1. cyclo[CH(O)CH2CHCHCHCH]* + O* → cyclo[CH(O)CHCHCHCHCH]* + OH* on Rh(111): rev-vdW-DF2 (remark: a lower path, on which other bonds change too, may exist) stretched C-H bond length in the TS geometry (bond breaking) 1.38 Å, H···O distance in the TS geometry (bond making) 1.23 Å, magnitude of the imaginary frequency at the transition state in the rigid-slab approximation 1411 cm-1, q_ads(TS), net Bader charge -1.10 e, zero-point energy contribution to the forward activation barrier -0.17 eV
2. bond scission of adsorbed CH2CH(C)O that gives CHCH(C)O* and H* on molybdenum (111): rev-vdW-DF2 stretched C-H bond length in the TS geometry (bond breaking) 1.58 Å, magnitude of the imaginary frequency at the transition state in the rigid-slab approximation 968 cm-1, q_ads(TS), net Bader charge -2.27 e, zero-point energy contribution to the forward activation barrier -0.12 eV
3. reaction CH4* → CH3* + H* on Ru(0001) precovered with 6.9 CH3 per nm², supercell area of 1.02 nm²: rev-vdW-DF2 stretched C-H bond length in the TS geometry (bond breaking) 1.52 Å, magnitude of the imaginary frequency at the transition state in the rigid-slab approximation 968 cm-1, q_ads(TS), net Bader charge -0.20 e, zero-point energy contribution to the forward activation barrier -0.12 eV
4. bond scission of adsorbed CH2C(CH2)OH that gives CH2C(CH)OH* and H* on iridium (111): rev-vdW-DF2 stretched C-H bond length in the TS geometry (bond breaking) 1.44 Å, magnitude of the imaginary frequency at the transition state in the rigid-slab approximation 715 cm-1, q_ads(TS), net Bader charge -0.12 e, zero-point energy contribution to the forward activation barrier -0.16 eV